compound  space group  system  functional  remark  result
dissociation of adsorbed Cu(hfac)(cod) into adsorbed Cu(cyclo[CCH2CH2CHCHCH2CH2CH])(hfac) and adsorbed H on Al-terminated θ-CuAl2(001) carrying 3.8 preadsorbed C2H5 per nm²  -  1.83 nm² cell, cod: 1,5-cyclooctadiene, hfac: hexafluoroacetylacetonate  r2SCAN+rVV10//rev-vdW-DF2  the same calculation in rev-vdW-DF2 missed its lab check on clean surfaces' barriers; the layer rearranges into a higher form than its reference, and a lower one may exist; an adsorbed state may be short-lived; it may split as it lands; the barrier may be too high, as the path starts above the reactants' lowest state; the surface itself rearranges  E_a from the adsorbed reactant 1.79 eV
indium zinc oxide (amorphous, 1 In per 2 Zn)  -  Zn atom (with a share of the trapped electrons; neighbours O at 1.90, 1.93, 1.96 and 2.20 Å; nearest metal Zn at 2.92 Å; 2.23 Å from the defect) at an O vacancy (charge 0; the missing O was bonded to 2 In and 2 Zn; nearest metals Zn at 2.1 Å, Zn at 2.2 Å, In at 2.3 Å, In at 2.6 Å and Zn at 3.3 Å)  r2SCAN ΔSCF  not checked against measurements; a learned potential made the glass  Zn 2p BE shift vs. mean Zn BE of the defect-free film 0.07 eV
β-Si3N4(0001) covered with NH2 (6.0 nm⁻²) and NH (6.0 nm⁻²)  -  band of the skeletal bend at CH bonded to two C (mixed with the C-C stretch of CH bonded to two C; the highest in wavenumber of 3 such; 2 modes per cell) at the reacting site after the step N-H* + SiPh(OMe)3 → N-SiPh(OMe)2* + MeOH, cell area 1.5 nm²  r2SCAN+rVV10  the product may have lower forms  contribution of the assigned motion to the band 43 %
wurtzite-type GaN with magnesium substituted on 8.33% and zirconium on 8.33% of the cation sites  -  ε = +2% (biaxial), (0001) film, Ga40Mg4Zr4N48 SQS supercell, collective wurtzite-to-wurtzite inversion via the layered-hexagonal geometry  r2SCAN+rVV10  -  V‡ per cation site 22.61 Å³; c/a (TS) 1.457; calculated band gap E_g (at the transition state) 1.88 eV
luzonite Ga3AlAs4  -  point defect Pd_{Al}, alloy with an ordered atomic arrangement  DD-RSH-CAM  a charge may not be stable  lowest stable charge state -3 e
O vacancy near the interface of HfO2/SiO2 on the (110) surface of Si  -  2.0 Å into the amorphous SiO2 from interface 3, the second interface of SiO2 with HfO2, total charge +1, reaction: H in the O vacancy → the vacancy + H on a nearby anion  r²SCAN  one path at one site in one model; not checked against measurements  energy barrier from the initial state to the transition state 2.67 eV
wurtzite Al0.86Sc0.14N(0001) thin-film capacitor with its top and bottom Rh(111) electrodes shorted together  -  thickness 8 cation planes, cation-ordered alloy (zigzag chains of the less abundant cation), fcc-Rh strained in plane to the ferroelectric, atomically sharp interfaces, monodomain  PBEsol with a finer k-mesh on r2SCAN+rVV10 geometries  the same calculation in HSE06 missed its lab check  φ_Bn at the interface where P points from the electrode into the film 1.91 eV; electron injection barrier at the electrode to which the polarization points 2.01 eV; hole SBH at the interface on the tail side of the polarization vector 1.46 eV; hole barrier height for polarization directed toward the interface 1.36 eV
one Cl atom on free-standing monolayer h-BN with a four-atom hole (one N and its three neighbours) whose 6 rim atoms each carry one H  -  where it lands  r2SCAN+rVV10  -  distance from the midplane of the sheet 2.30 Å; Bader charge q on the Cl atom -0.41 e; m_Cl within the PAW augmentation sphere 0.40 μB; distance from the guest Cl to the nearest H atom in the sheet 2.20 Å; distance from the guest Cl to the nearest N atom in the sheet 2.63 Å; distance from the guest Cl to the nearest B atom in the sheet 2.84 Å
amorphous In-Ga-Zn oxide (In:Ga:Zn = 1:3:6)  -  In atom (bonded to 5 O at 2.05 to 2.24 Å), defect-free, quenched sample 6  r²SCAN  such values missed their lab check, which had only other elements; a learned potential made the glass  C_Q(¹¹⁵In) -150 MHz; asymmetry parameter η of the electric field gradient tensor 0.28
monoclinic gallium(III) oxide  -  V_{O}–Sn_{Ga} complex, occupying the Ga(6 O, mean 2.00 Å) and O(4 Ga, mean 2.01 Å) sites, net magnetization 1 μB in charge state +2 and 0 μB in charge state +1, metastable configuration in charge states +2 and +1  DD-r2SCAN  one charge is never the lowest (negative U); the pair isn't bound at some charges; such values missed their lab check  Franck–Condon relaxation energy in charge state +2 after a vertical transition from charge state +1 1.39 eV; mean number of phonons emitted (Huang–Rhys factor) on relaxing in charge state +2 from the charge +1 geometry 50; effective phonon energy at charge +2, +2/+1 configuration coordinate 24 meV; Franck–Condon relaxation energy in charge state +1 after a vertical transition from charge state +2 1.25 eV; mean number of phonons emitted (Huang–Rhys factor) on relaxing in charge state +1 from the charge +2 geometry 46; effective phonon energy at charge +1, +2/+1 configuration coordinate 23 meV
tungstenite (tungsten disulphide)  P6_3/mmc  Mo_{W}–Cl_{S} complex, 2H polytype, at the measured lattice, charge +1, atom: S with 2 W at 2.39 Å and 1 Mo at 2.40 Å, 2.4 Å from the defect  r²SCAN  -  QTAIM atomic charge of S in the ground state -0.65 e; S Bader charge variation ΔQ with respect to the perfect lattice 0.03 e
5-cation-layer CeO2(111) slab (fluorite, Fm-3m) in vacuum  -  2 O adsorbed as peroxide per 51 Å² cell on each surface  r2SCAN+rVV10  not checked against measurements  cation-plane spacing d(1–2), numbered from the outermost plane, mean of top and bottom 3.135 Å; cation-plane spacing d(2–3), numbered from the outermost plane, mean of top and bottom 3.135 Å